Computed values

Formula  Symmetry  Case  Method  Remark  Result
Sb₂Te₃  No. 166  tetradymite structure, sheared along [11̄00] on (0001), remaining stresses zero  r²SCAN+rVV10  -  linear-elastic shear modulus 16.4 GPa
(OH + H)/GaAs(110) (one Ga-OH bond per top Ga, one As-H bond per top As)  -  Si atom (in Cl5Si2; bonded to 3 Cl and Si) of the adsorbed product of the step O-H* + Si2Cl6 → O-Si(SiCl3)Cl2* + HCl (SiCl3 = trichlorosilyl), adsorption density 0.74 nm⁻²  PBEsol ΔSCF on r²SCAN+rVV10 geometries  not checked against measurements; the surface is metastable, as it has a lower form; the product may have lower forms  ΔBE(Si 2p3/2) vs. Si bonded to 3 Cl and Si in Si₂Cl₆(g) -1.29 eV
HfSiO₄  No. 141  Si vacancy (V_Si), charge +2, spin 2, about Cs symmetry, nucleus: O with 1 O at 1.32 Å and 1 Hf at 2.27 Å, 6.44 Å from the atom with the most spin  HSE06  a lower, rearranged state exists; the state is in doubt  isotropic part of the ¹⁷O hyperfine tensor -12.9 MHz; ¹⁷O dipolar hyperfine coupling T (A∥ = a_iso + 2T) -23.8 MHz; N↑ − N↓ in the atom's Voronoi cell 0.552 electrons; s-projected spin magnetization within the atom's PAW sphere 0.010 electrons; spin-up minus spin-down p occupation in the atom's PAW sphere 0.454 electrons
a 3-atom Zn cluster on Cu(100)  -  unreacted with the surface  r²SCAN+rVV10  this method missed its lab check  energy of the non-flat (heaped or upright) geometry referenced to the flat-lying geometry 1.29 eV
pseudomorphic Si₀.₅Ge₀.₅/Si(001)  -  Ge atom (bonded to 2 Si at 2.40 to 2.41 Å and 2 Ge at 2.43 to 2.44 Å; 3.9 Å from the defect's centre; 4.9 Å into the Si0.5Ge0.5 from the interface) at a Si vacancy (charge -1; spin moment 1 μB; 2.1 Å into the Si0.5Ge0.5 from the interface) in a stack  HSE06 ΔSCF  atoms' shifts narrowly missed their lab check; one small model of the interface; the mean of any spin-split line  EB(Ge 2p, with defect) − EB(Ge 2p, same atom without defect) -0.32 eV
single Zr-for-Ni substitution in the outermost atomic layer of the Ni-terminated (100) facet of δ-Ni₂Si  -  lattice constants ordered b < a < c  BEEF-vdW on rescaled rev-vdW-DF2 geometries  the same calculation in rev-vdW-DF2 missed its lab check on pure metals; the clean slab may be magnetic  substitution energy ΔE_sub (Zr source: solid Zr, Ni sink: bulk ferromagnetic Ni) -0.07 eV
amorphous oxide of In and Ga in the atomic ratio 2:1  -  Ga atom (bonded to 5 O; 3.13 Å from the defect) at interstitial H (charge +1; as a hydroxyl; nearest metals Ga at 2.5 Å, In at 2.7 Å, In at 2.8 Å, Ga at 3.1 Å and In at 3.1 Å)  r2SCAN  not checked against measurements; a learned potential made the glass; includes a lasting rearrangement of the glass; without the cell's charged background, about 0.2 eV higher per unit of positive charge; with the core hole its sign may differ  ΔEB(Ga 1s, initial state) with respect to the pristine-film Ga average 0.05 eV; initial-state contribution to the Ga 1s binding energy shift, referenced to the same atom with no defect present -0.11 eV
rhombohedral AlLaO₃  No. 167  Mg–N defect pair (Mg_Al–N_O), charge +2, atom: Mg with 5 O at 1.93 to 1.99 Å, part of the defect  r²SCAN ΔSCF  such values missed their lab check, which had only other elements; the frozen core may make Mg's shifts 10 to 20% too large  Mg 2p binding energy minus that of magnesium substituting for aluminum in charge state -1 0.77 eV; initial-state term of ΔEB(Mg 2p) (reference: Mg on the Al site, defect charge -1) 0.76 eV; final-state screening term in ΔEB(Mg 2p) relative to Mg_Al(q = -1) 0.01 eV
wet-etch step in which the Ge-O bond of the SiGe oxide model Ge(OH)₃-OSiH₃ is acid-hydrolyzed with aqueous H₃O⁺  -  1 M etchant, no further explicit water, associative path  DLPNO-CCSD(T)/CBS//B3LYP-D4 plus ωB97M-V/SMD solvation  this method missed its lab check; with so few waters the barrier may be far off  free energy of activation ΔG_act (25 °C, max. rise from reactants or any prior minimum) 59.6 kJ/mol; log₁₀(k_TST/s⁻¹) per bond (25 °C, [etchant] = 1 M) 2.3
monoclinic ZrO₂  No. 14  Mg–vacancy defect pair (Mg_Zr–V_O), charge -1, spin 1/2, on the O site with 3 Zr at a mean 2.09 Å, about C1 symmetry, nucleus: O with 4 Zr at 2.12 to 2.27 Å, 4.95 Å from the atom with the most spin  r²SCAN on HSE06 geometries  the sign means little, as η is near 1  ¹⁷O nuclear quadrupole coupling e²Qq/h -0.70 MHz
splitting of Ga(OH)₂(H₂O)-OGa(OH)₂(H₂O) (model cluster for Ga₂O₃) at its Ga–O bond by aqueous HF with two etchant molecules taking part  -  via initial addition of the incoming ligand to the metal, 1 M etchant as a preformed complex, 3 added explicit waters  LC-ωPBE-D3(BJ)/SMD//B3LYP-D4  this method missed its lab check; the metal has fewer neighbors than in many solids, so may react far more easily than its film; the metal may hold too few waters; ωB97M-V's barriers on metals are below measured ones; forms with a further bridge, which can be much lower, were left out  free energy of activation ΔG_act (25 °C, max. rise from reactants or any prior minimum) 41.3 kJ/mol; decadic logarithm of the Eyring–Polanyi rate per bond in s⁻¹ at 25 °C with the pre-formed etchant complex at 1 mol dm⁻³ 5.6
transition state of the gas-phase oxidative addition Rh(C2H4)2(acac) + N2H4 → Rh(C2H4)2(acac)(NH2)2  -  singlet path; acac: acetylacetonate  ωB97X-D3(BJ)  spin-contaminated  modulus of the imaginary frequency ω‡ 644 1/cm; sum of Hirshfeld charges on the atoms of the first reactant 0.00 e; magnitude of the net spin population on the first reactant's atoms 0.39
alpha-quartz SiO₂  No. 154  Al–Na defect pair (Al_Si–Naᵢ), charge -1, spin 1/2, about C1 symmetry, nucleus: Na with 6 O at 2.19 to 2.43 Å, part of the defect, 2.7 Å from the atom with the most spin  PBEsol on HSE06 geometries  this charge is never the stable one  ²³Na NQCC -3.80 MHz; N↑ − N↓ in the atom's Voronoi cell 0.005 electrons
O vacancy with added 2 H near the interface of amorphous Al2O3 on ZnO(11-20)  -  within ZnO, 0.5 Å from interface no. 1  HISS  one site in one model; the passivant doesn't stay bonded at the defect; a nearby site is lower; a lower state of another sort isn't counted; the same calculation in HSE06 missed its lab check  (+4/+2) charge transition level above the VBM of ZnO 1.82 eV
dimer-reconstructed Si(100)-(2×1) surface with each dimer atom capped by one Cl  -  etch step (*Si)2SnCl2 + Cl(g) → (*Si)SnCl3 + *Si• (Cl• breaking the Sn-Si back bond, from the Sn side; once the site has reacted with 1 Cl2; Sn in place of the reacting Si atom), 1.18 nm² supercell  r²SCAN+rVV10  a structure isn't fully relaxed; includes the strain of a crowded layer; its electronic state is in doubt  zero-point energy contribution to the activation energy from the adsorbed state -0.01 eV
an O vacancy with added H near the interface of SiO2 on Si(001) (model 3)  -  0.3 Å into the Si from interface 1  HISS  one site in one model; shallow levels aren't counted  ground-state charge state in the p-type limit (EF at the Si VBM) 1 e; thermodynamically stable charge state for EF at the Si CBM -1 e